compound	symmetry	theory	formation energy [eV atom⁻¹]
CdZnO2	R-3m	PBE	-1.1